Formula & Case & Functional & Remark & Peak total electron-impact ionization cross section [Å²] \\
\hline
gaseous GeMe3(NCO) & name: (isocyanato)trimethylgermane & binary-encounter-Bethe (BEB) theory on G0W0 levels//ωB97X-D3(BJ) & this method missed its lab check & 17.4 \\